Computed values

Within r²SCAN, Rb4Li2BiSb in Amm2 (+3% uniaxial strain along [001], other dimensions held) is found to have a calculated direct band gap of 1.065 eV.

MnNi2CuN in P4/mmm was studied in HSE (remark: not the ground state), where its DOS near EF (about ±0.4 eV) equals 0.160 states/eV per atom, its spin polarization near the Fermi level equals -31.65 % and its maximum spin magnetic moment on a single atom equals 3.672 μ_B.

Within r2SCAN+D3(BJ), AuSBr in P-1 is found to have a unit-cell edge length a of 5.462 Å, a unit cell dimension b of 5.470 Å, a cell parameter along the c axis of 5.770 Å, a crystallographic density Dx of 6.798 g/cm3, an average nearest-neighbor distance ⟨dNN⟩ of 2.306 Å and a mean nearest-neighbour distance of Br of 2.460 Å.

tetragonal MnNaSb in P4/nmm (-1.5% [100] uniaxial strain) was studied in MACE-MPA-0 (machine-learned potential), where its volume per atom equals 26.3 Å3/atom.

Within OFR2, orthorhombic Al2Ir6Zn3Zr in Immm ((100) biaxial strain, ε = +0.75%) is found to have a DOS near EF (about ±0.4 eV) of 0.242 states/eV per atom.

Within SevenNet-l3i5 (machine-learned potential), monoclinic Cu2HgS2SeSiTe in Cm (-0.5% [100] uniaxial strain) is found to have a min. optical phonon freq. at Γ (imag. as negative) of 23.90 cm^-1.

In3NbS4 in I-43m was studied in HSE, where its calculated bandgap energy equals 2.59 eV.

Within r²SCAN, tetragonal Al8NiTi2 in P4/mmm is found to have a formation energy from the elements of -0.44 eV per atom.

Within HSE, monoclinic S3Sc2SeSn in Cm is found to have a volume per atom of 24.7 Å3/atom.

Within HSE, CaAuRuSi2 in I-4m2 is found to have a calculated bandgap energy of 0.00 eV.

Within DD-PBE0, rhombohedral Mg3N2 in R-3c (+1% axial strain along [0001] at fixed cross-section) is found to have a calculated bandgap energy of 2.34 eV. As measured, unstrained Mg3N2 (anti-bixbyite, Ia-3) has a band gap of 2.8 eV.

Within DD-r2SCANH+SOC, monoclinic I5LiSn2 in C2 is found to have a calculated direct band gap of 1.796 eV.